At the r2SCAN meta-GGA level, missing O atom with Cl added, near the boundary of amorphous SiO2 on amorphous InGaZnO4 (model 2) (1.3 Å into the amorphous InGaZnO4 from interface 2) (remark: one site in one model; shallow levels aren't counted) shows a stable charge across the gap of amorphous InGaZnO4 of 1 e.